the NbN gate on 1.8-nm-thick HfO₂ and 1-nm-thick SiO₂ with 1 strontium atom(s) in the capping plane, 3 nitrogen atom(s) in the oxygen plane and 2 vacant site(s) in the second plane was studied in PBEsol, where its work of separation equals 5.99 J m⁻².
Within r2SCAN, NaHoAl₄C₄ (space group P3̄m1, no. 164) is found to have an area-averaged γ of the equilibrium crystal shape (ECS) of 1.14 J m⁻², a dominant facet family's share of the equilibrium crystal shape (ECS) area of 48 %, an ECS flatness of 1.89, an elongation of the equilibrium crystal habit of 1, a Wadell sphericity of the Wulff polyhedron of 0.80 and a formation energy of a 5-nanometer particle of -0.166 eV atom⁻¹.
Within r2SCAN, AgSbO₃ (space group Fd3̄m, no. 227) is found to have a formation energy per atom of -1.2 eV atom⁻¹.
Within r2SCAN, the (111) surface of Y2NiCu (space group Fm-3m) (no spin) is found to have an E_surf of 1.3 J m⁻².
The (211) surface of SrPd3 (space group Pm-3m) was studied in r2SCAN, where its E_surf equals 0.8 J m⁻².
Within PBE, ReAl (space group P4/nmm) is found to have a total magnetic moment per atom of 0.0 μB/atom.
Within PBE, L10 MnNi(110) surface (space group P4/mmm, no. 123) is found to have an E_surf of 2.3 J m⁻².
a contact with 1 atomic layers of AlP sandwiched between Au and GaP(110) was studied in PBEsol line-up and work functions (HSE06 valence edge cancels), where its slope parameter S equals 0.14.
Within PBE barriers and bonds in kinetic Monte Carlo, Au on Pd(100) (substrate temperature 365 K, deposition rate 0.1 ML/s) is found to have a log10(island count per cm2) of 12.36 and a bare seed fraction at 1 ML of 2.47 %.
the silicon dimer functionalized with NC– (left) and –NH₂ (right) at a strain of +1% was studied in VASP (PBE, initial state), where its Si 2p chemical shift for the right-hand atom equals 0.25 eV.
NdAlTeO₆ (space group P312, no. 149) was studied in PBEsol, where its mean atomic volume equals 13 A^3/atom.
Within r2SCAN, Sc2CSe (space group P63/mmc) is found to have a formation energy per atom of -1.4 eV atom⁻¹.
Si(111) terminated with 2/3 F and 1/3 H was studied in our DFT code (r2SCAN), where its ionization potential equals 6.08 eV and its electron affinity (EA) equals 5.32 eV.
The (221) surface of CuZn3Te4 (space group P-43m) was studied in PBE, where its E_surf equals 0.3 J m⁻².
The (10-10) surface of BaAu (space group P63/mmc) was studied in PBE (remark: perhaps lowered by a distortion), where its E_surf equals 0.4 J m⁻².
Within HSE06+D3, Zn₂TaN₃ (space group P3̄m1, no. 164) is found to have a formation energy per atom of -0.5 eV atom⁻¹.